Task: estimate the r2SCAN with HSE06 band edges result for praseodymium at the calcium position in trigonal CaMg$_2$As$_2$ in P$\bar{3}$m1.
Answer: unpaired electrons outside 4f shells (charge +1) 0.00 and unpaired electrons outside 4f shells (charge 0) 1

Task: estimate the DFT-r2SCAN result for the fcc Cs (1 1 0) surface (outermost layer Cs, subsurface Cs).
Answer: outer atoms move out from slab middle (Cs) -0.07 Å

Task: estimate the DFT-r2SCAN result for the rhombohedral SrRu$_3$O$_{12}$ (01$\bar{1}$2) surface in R3c (outermost layer O, subsurface RuO).
Answer: work function 5.95 eV

Q: What does DFT-r2SCAN give for the monoclinic Sc$_4$SiTe$_3$ (1 0 $\bar{1}$) surface in P2/c (outermost layer Sc, subsurface Sc$_2$SiTe$_3$)?
A: The tensile surface stress averaged over directions is 1.5 N/m.

Q: What does DFT-HSE06 give for the orthorhombic CuAlTeSe (1 0 1) surface in I2$_1$2$_1$2$_1$ (outermost layer Se, subsurface Al, from the bulk band edges)?
A: The electron affinity is 4.03 eV.

Q: What does r2SCAN+rVV10 give for the orthorhombic V$_2$O$_5$ (1 0 3) surface in Pnma (outermost layer 2 O (out of VO$_2$), subsurface O (out of VO$_2$), O, O, V, V, VO (out of VO$_2$), V (out of VO$_2$) and 2 O, from the bulk band edges)?
A: The electron affinity is 6.50 eV.
In the lab, V2O5 (Pmmn) shows an electron affinity of 6.46 eV.

Q: What does r2SCAN with HSE06 band edges give for indium at the cadmium position in orthorhombic Cd$_2$ZnS$_3$ in Imm2 (in the growth that favours it most)?
A: The formation energy with Fermi level in mid gap is -0.47 eV.

Q: What does r2SCAN+rVV10 give for the orthorhombic VSe$_5$ (0 2 1) surface in Cmcm (outermost layer 2 Se, subsurface Se and, on the other side, outermost layer Se, subsurface Se and Se)?
A: The mean surface energy is 0.29 J/m² and the mean tensile surface stress averaged over directions is 0.5 N/m.

Q: What does DFT-HSE06 give for the rhombohedral MgHgO$_2$ (11$\bar{2}$6) surface in R$\bar{3}$m (outermost layer O, subsurface MgHg, from the bulk band edges)?
A: The electron affinity is 4.59 eV.

Q: What does DFT-r2SCAN give for a random alloy of Ba0.892Sr0.108O in Fm-3m?
A: The formation energy is -2.77 eV/atom.

Q: What does DFT-HSE06 give for an antimony interstitial in rhombohedral SbI$_3$ in R$\bar{3}$ (remark: further charges may be stable)?
A: The transition level above valence band (+3/-1) is 1.26 eV and the transition level below conduction band (+3/-1) is 1.35 eV.

Q: What does r2SCAN+U+rVV10 give for the triclinic MnSeO$_4$·5H$_2$O (0 1 $\bar{1}$) surface in P$\bar{1}$ (outermost layer H (out of OH$_2$), subsurface H, O, OH (out of O$_2$H), H, O (out of O$_2$H), O, SeH$_2$, OH (out of OH$_2$) and H)?
A: The outer atoms move out from slab middle (H) is 0.08 Å.

Q: What does r2SCAN with HSE06 band edges give for a barium-site vacancy in tetragonal BaZnAsF in P4/nmm (in the growth that favours it most)?
A: The formation energy with Fermi level at valence band top (charge 0) is 2.44 eV, the formation energy with Fermi level at valence band top (charge -1) is 2.48 eV and the formation energy with Fermi level at valence band top (charge -2) is 2.63 eV.

Task: estimate the DFT-r2SCAN result for the tetragonal TiRh$_4$Zn$_2$Al (1 0 1) surface in P4/mmm (outermost layer a half layer of Zn, subsurface 2 Rh).
Answer: outer atoms move out from slab middle (Zn) -0.06 Å

Task: estimate the r2SCAN with HSE06 band edges result for a phosphorus-site vacancy in hexagonal Sr$_3$(BO$_3$)P in P6$_3$/mmc.
Answer: transition level above valence band (+2/+1) 0.97 eV, transition level below conduction band (+2/+1) 1.94 eV, transition level above valence band (+1/0) 2.58 eV and transition level below conduction band (+1/0) 0.33 eV

Q: What does r2SCAN+U give for the 6H-A Ba$_3$NiSb$_2$O$_9$ (10$\bar{1}$1) surface (outermost layer a half layer of Ni, subsurface Ba$_2$O$_5$ and, on the other side, outermost layer BaO, subsurface a half layer of Ni and BaO)?
A: The mean surface energy is 0.98 J/m², the filled surface states above valence top is 0.76 eV, the empty surface states below conduction bottom is 1.12 eV and the mean tensile surface stress averaged over directions is 0.2 N/m.